{"formula": "Ca2Pd6Ge", "sg": "R-3m, #166", "xc": "DFT (r2SCAN)", "spectral extent of optical hyperbolicity [eV]": 0.00, "average imaginary part of the interband relative permittivity (800–2500 nm)": 27}
{"formula": "Ce2YbPdPt2Sn3", "sg": "Amm2, #38", "xc": "DFT (r2SCAN)", "N_5d(E_F) of Ce in states/(eV·Ce atom)": 0.34, "N_4f(E_F) of Ce in states/(eV·Ce atom)": 1.93, "N_5d(E_F) of Yb in states/(eV·Yb atom)": 0.21, "N_4f(E_F) of Yb in states/(eV·Yb atom)": 3.45, "N_4d(E_F) of Pd in states/(eV·Pd atom)": 0.11, "N_5d(E_F) of Pt in states/(eV·Pt atom)": 0.12}
{"formula": "C7H5BrN2S", "sg": "P-1, #2", "xc": "r2SCAN+rVV10", "principal EFG component V_zz at the S site [×10²¹ V/m²]": 15.9, "electric field gradient asymmetry η at the sulfur nucleus": 0.47, "S quadrupolar coupling constant C_Q (absolute value) [MHz]": 26.7, "S NQR frequency ν_NQR (highest line) [MHz]": 13.8, "principal EFG component V_zz at the Br site [×10²¹ V/m²]": 78.0, "electric field gradient asymmetry η at the bromine nucleus": 0.04}
{"formula": "TiPd15Sn4", "sg": "P4/mmm, #123", "xc": "DFT (r2SCAN)", "number of electrons in occupied 3d states per Ti atom": 2.6, "mean energy of the filled titanium 3d states measured from the Fermi level [eV]": -2.64, "number of electrons in occupied 4d states per Pd atom": 9.3, "mean energy of the filled palladium 4d states measured from the Fermi level [eV]": -2.97, "number of electrons in occupied 5s states per Sn atom": 1.4, "mean energy of the filled tin 5s states measured from the Fermi level [eV]": -7.70}
{"formula": "Mg2HfVO6", "sg": "P1, #1", "xc": "r2SCAN+U", "VBM offset between the two spin channels [eV]": 1.67, "width of the fully spin-polarized energy window above the CBM [eV]": 0.75}
{"formula": "La2NiAl7", "sg": "I41md, #109", "xc": "DFT (r2SCAN)", "bulk modulus B [GPa]": 81}
{"formula": "La8PdGa2", "sg": "C2/m, #12", "xc": "DFT (r2SCAN)", "interband part of Im ε(ω) at a photon energy of 0.5 eV": 97, "interband part of Im ε(ω) at a photon energy of 0.75 eV": 63, "interband part of Im ε(ω) at a photon energy of 1 eV": 46, "interband part of Im ε(ω) at a photon energy of 1.25 eV": 41, "interband part of Im ε(ω) at a photon energy of 1.5 eV": 33, "interband part of Im ε(ω) at a photon energy of 2 eV": 24}
{"formula": "LuPt2Cu3", "sg": "R3m, #160", "xc": "DFT (r2SCAN)", "interband part of Im ε(ω) at a photon energy of 3 eV": 10, "interband part of Im ε(ω) at a photon energy of 5 eV": 9.1}
{"formula": "Cs2TiO(P2O7)", "sg": "P212121, #19", "xc": "DFT (r2SCAN)", "b-axis hole mass m_h,b [mₑ]": 18, "m_h* along c [mₑ]": 20, "a-axis hole mass m_h,a [mₑ]": 23}
{"formula": "Ti4WRu3", "sg": "P4/mmm, #123", "xc": "DFT (r2SCAN)", "Fermi-level density of states g(E_F) in the presence of SOC [per eV per atom]": 0.42, "binding energy per atom relative to free atoms (SOC included) [eV/atom]": 6.17}
{"formula": "EuGa2Al2", "sg": "I4/mmm, #139", "xc": "DFT (r2SCAN)", "perceptual lightness L*": 79, "a*": -2, "b* coordinate in CIELAB colour space": -4, "C* (CIELAB color)": 5}
{"formula": "K2NiPuO6", "sg": "I4/mmm, #139", "xc": "hybrid DFT (HSE06)", "calculated direct gap E_g^dir [eV]": 1.28}